1. H-terminated Si(110) (one H per surface Si atom), etch step (*Si)(*SiH)SiF2 → the surface without it + SiF2(g) (SiF2 leaving; once the site has reacted with 1 HF), 1.25 nm² surface cell: HSE06-D3(BJ)//r2SCAN+rVV10 (remark: r2SCAN+rVV10 missed its lab check on desorption) energy of reaction to form the isolated products 2.06 eV, desorption energy E_des of the volatile product 0.43 eV
2. bare GaN(10-10), reaction MoO2Cl2 → MoO2Cl* + Cl* (dissociative adsorption), 0.99 nm² cell: r2SCAN+rVV10 (remark: not checked against measurements) reaction energy ΔE, separated reactants → product -3.54 eV
3. hydroxylated wurtzite ZnO(0001), with 5.6 bridging OH per nm², reaction O-H* + O-GaMe2* → (O)2GaMe* + CH4 (later ligand exchange; following O-H* + GaMe3 → O-GaMe2* + CH4; the grafted Ga is bonded to one O and one OH of the surface), 1.08 nm² cell: RPBE//r2SCAN+rVV10 (remark: not checked against measurements; may be largely strain; the polar slab has an unscreened field) reaction energy with products at infinite separation 0.01 eV, reaction energy ΔE before by-product desorption, products adsorbed 0.19 eV, desorption energy E_des (gaseous product) -0.18 eV
4. the reaction CHNH2* → NH2* + CH* on Si-terminated tetragonal WSi2(112): r2SCAN+rVV10//rev-vdW-DF2 (remark: not checked against measurements; the surface itself rearranges) surface reaction energy ΔE, each adsorbate in its own cell -1.60 eV
5. the reaction Rh(cyclo[CH2CHCHCHCHCH])(EtCp)* → Rh(EtCp)* + cyclo[CH2CHCHCHCHCH]* on Rh(211): optB88-vdW//rev-vdW-DF2 (remark: this method puts whole depositions too far uphill; a bond is so stretched that an adsorbate may be little more than its pieces) surface reaction energy ΔE, each adsorbate in its own cell -0.45 eV
6. reaction CHCHCHCHCHO* + O* → CHCHCCHCHO* + OH* on the Cu(111) surface: optB88-vdW//rev-vdW-DF2 (remark: not checked against measurements) surface reaction energy ΔE, each adsorbate in its own cell -0.10 eV
7. model Ru native oxide: disordered RuO2 overlayer on Ru(0001), 3.8 OH per nm², reaction O-H* + SiMe2(NMe2)2 → O-SiMe2(NMe2)* + HNMe2 (SiMe2(NMe2)2 = bis(dimethylamino)dimethylsilane), 1.57 nm² supercell: optB88-vdW//r2SCAN+rVV10 (remark: not checked against measurements; its electronic state is in doubt; one patch of a glass that a learned potential made) overall reaction energy, separated reactants to separated products -1.39 eV
8. reaction Co(tmeda)Cl2* + Al(N(CH3)2)2* → Co(tmeda)Cl* + Al(N(CH3)2)2Cl* on Al/Co-terminated CoAl(110), tmeda: tetramethylethylenediamine: rev-vdW-DF2 (remark: this method puts whole depositions too far uphill) surface reaction energy ΔE, each adsorbate in its own cell -0.99 eV
9. clean (0001) surface of cobalt, reaction [C2H3O2]* + HfCl4 → Cl* + [C2H3O2]HfCl3* at a full inhibitor layer of acetic acid (bound by AcOH → C2H3O2* + ½ H2; 6.8 per nm²), 1.47 nm² supercell: r2SCAN+rVV10 (remark: not checked against measurements) reaction energy before product desorption, relative to the separated reactants -1.29 eV
10. cyclo[C(CH2CH3)(SiCl)CHCHCHCH]* → EtCp* + SiCl* on Si-terminated CoSi2(111): optB88-vdW//rev-vdW-DF2 (remark: not checked against measurements) surface reaction energy ΔE, each adsorbate in its own cell 0.02 eV
11. dissociation of adsorbed HCOO into adsorbed CO2 and H on Mo(111): optB88-vdW//rev-vdW-DF2 (remark: not checked against measurements) surface reaction energy ΔE, each adsorbate in its own cell -0.29 eV
12. HfCl3(ads) → HfCl2(ads) + Cl(ads) on HfSi(210) (Si termination, b < c < a setting): RPBE//rev-vdW-DF2 (remark: this method puts whole depositions too far uphill) surface reaction energy ΔE, each adsorbate in its own cell 0.62 eV